First-principles data

Task: estimate the r2SCAN+rVV10 with HSE06 band edges result for the MgB7 (010)/BaSnO3 (110) interface.
Answer: valence offset (film less substrate) 2.50 eV and conduction offset (film less substrate) 2.07 eV

Q: What does r2SCAN+rVV10 give for P42/mnm SnO2(100) on C2/c LuNbO4(110)?
A: The work of separation is 1.45 J/m², the shortest distance across is 2.06 Å and the interface dipole is 1.79 eV.

Q: What does r2SCAN+rVV10 with HSE06 band edges give for Pm-3m PbTiO3(110) on R3m BaTiO3(11-20)?
A: The valence offset (film less substrate) is 0.763 eV and the conduction offset (film less substrate) is -0.196 eV.

Task: estimate the r2SCAN+rVV10 with HSE06 band edges result for Fm-3m YSe(100) on R-3 Zn2SiO4(11-20) (remark: this method failed a lab check: a barrier's change between two metals on one substrate).
Answer: electron barrier 0.575 eV and hole barrier 4.28 eV

Q: What does r2SCAN+rVV10 give for I-42d CdGeAs2(110) on P63mc BeO(10-10)?
A: The work of separation is 0.641 J/m², the shortest distance across is 2.15 Å and the interface dipole is 0.492 eV.

Q: What does r2SCAN+rVV10 give for P4/nmm BiOBr(001) on P4/nmm SnO(001)?
A: The work of separation is 0.322 J/m², the shortest distance across is 3.90 Å and the interface dipole is -0.0874 eV.

Task: estimate the r2SCAN+rVV10 result for BaZnO2 (01-12) covered by Al (110).
Answer: shortest distance across 1.71 Å and interface dipole 0.597 eV

Q: What does r2SCAN+rVV10 give for Ba2PbO4 (110) covered by BeS (110), coincidence cell 2?
A: The work of separation is 1.37 J/m², the shortest distance across is 1.50 Å and the interface dipole is 1.61 eV.

Task: estimate the r2SCAN+rVV10 with HSE06 band edges result for YOI on PtSeS (remark: this method failed a lab check: barrier for holes).
Answer: hole barrier from the lower sheet into the upper 0.170 eV

Task: estimate the r2SCAN+rVV10 result for InTe (100) covered by tetragonal YSi2 (001).
Answer: work of separation 0.678 J/m², shortest distance across 2.68 Å and contact potential 0.124 eV

Task: estimate the HSE06 with r2SCAN's spin-orbit shift result for PtSe2/antimonene bilayer.
Answer: calculated lower sheet's gap 1.47 eV and calculated upper sheet's gap 1.74 eV

Q: What does DFT (r2SCAN) give for W4Ti (C2/m, no. 12)?
A: The formation energy is -0.06 eV per atom.